Pd₄Au₅, (100)-oriented slab, ≈8-Å-thick layer, film plane {110} in the underlying cubic frame, outermost Au exchanged for Cu
functional: PBEsol
density of states N(E) averaged over approximately E_F ± 0.2 eV: 0.832 states/eV per atom

HfAu₄Ga (#65)
functional: HSE06
density of states N(E) averaged over approximately E_F ± 0.2 eV: 0.180 states/eV per atom

Y₂Pd₂Ga (#127), (100)-oriented surface, 11.2 Å slab
functional: r2SCAN
density of states N(E) averaged over approximately E_F ± 0.2 eV: 0.581 states/eV per atom

Sc₅Pt₄Ga (#123), (110)-oriented surface, 7.0 Å slab
functional: HSE06
remark: doubtful
density of states N(E) averaged over approximately E_F ± 0.2 eV: 0.485 states/eV per atom

Ru₄Ir₄Co (#139), (110)-oriented surface, 11.3 Å slab
functional: PBEsol
density of states N(E) averaged over approximately E_F ± 0.2 eV: 1.229 states/eV per atom

Co₄Ni (#71), (010)-oriented surface, 7.0 Å slab
functional: PBEsol
density of states N(E) averaged over approximately E_F ± 0.2 eV: 1.175 states/eV per atom
spin polarization near E_F: -72.04 %
largest local spin magnetic moment μ_spin: 1.849 μ_B

V₂AlN (#194), (112̄0)-oriented surface, 7.1 Å slab
functional: r2SCAN
density of states N(E) averaged over approximately E_F ± 0.2 eV: 0.736 states/eV per atom

DyCuSb2 (P4/nmm)
functional: HSE06
density of states N(E) averaged over approximately E_F ± 0.2 eV: 0.795 states/eV per atom
spin polarization near E_F: -72.35 %
largest local spin magnetic moment μ_spin: 4.609 μ_B

ScNi₂P₂ (#139), (100)-oriented surface, 5.6 Å slab
functional: HSE06
density of states N(E) averaged over approximately E_F ± 0.2 eV: 0.483 states/eV per atom

MoAs₂ (#12)
functional: HSE06
density of states N(E) averaged over approximately E_F ± 0.2 eV: 0.216 states/eV per atom

ZrCu₂Ga (#194)
functional: HSE06
density of states N(E) averaged over approximately E_F ± 0.2 eV: 0.321 states/eV per atom

WMo2Cr (P4/mmm), (110) surface, 8.7 Å film
functional: HSE06
density of states N(E) averaged over approximately E_F ± 0.2 eV: 0.648 states/eV per atom

Al4Si (I4/m)
functional: HSE06
density of states N(E) averaged over approximately E_F ± 0.2 eV: 0.348 states/eV per atom

Ta₂Ni₃Zn (#194), (101̄0)-oriented surface, 8.4 Å slab
functional: HSEsol
density of states N(E) averaged over approximately E_F ± 0.2 eV: 0.620 states/eV per atom

Nb₂Se₃ (#156)
functional: r2SCAN+D3(BJ)
density of states N(E) averaged over approximately E_F ± 0.2 eV: 0.452 states/eV per atom

Ti₅WMn₄ (#123)
functional: HSEsol
density of states N(E) averaged over approximately E_F ± 0.2 eV: 0.857 states/eV per atom

Hf₂As (#189), (101̄0)-oriented surface, 18.7 Å slab
functional: HSE06
density of states N(E) averaged over approximately E_F ± 0.2 eV: 0.419 states/eV per atom

BaPdZn₂ (#63), (001)-oriented surface, 11.3 Å slab
functional: PBEsol
density of states N(E) averaged over approximately E_F ± 0.2 eV: 0.498 states/eV per atom

Y₆BiSe₅ (#12), (010)-oriented surface, 12.3 Å slab
functional: LDA
density of states N(E) averaged over approximately E_F ± 0.2 eV: 0.494 states/eV per atom

V₄Rh₄Co (#139), (001)-oriented surface, 5.5 Å slab
functional: r2SCAN+rVV10
density of states N(E) averaged over approximately E_F ± 0.2 eV: 0.950 states/eV per atom
spin polarization near E_F: 19.01 %
largest local spin magnetic moment μ_spin: 1.958 μ_B

Ba₂ScO₄ (#139), (001)-oriented surface, 19.8 Å slab
functional: OFR2
density of states N(E) averaged over approximately E_F ± 0.2 eV: 1.205 states/eV per atom

YNbSi (I4/mmm)
functional: vdW-DF-C09
density of states N(E) averaged over approximately E_F ± 0.2 eV: 1.136 states/eV per atom

Ta₇Nb (#139)
functional: PBEsol
density of states N(E) averaged over approximately E_F ± 0.2 eV: 1.347 states/eV per atom

NiHfAs2, (001) film, about 13 Å thick (on the ordered crystal's own axes), with Bi for the outermost As
functional: LDA
density of states N(E) averaged over approximately E_F ± 0.2 eV: 0.435 states/eV per atom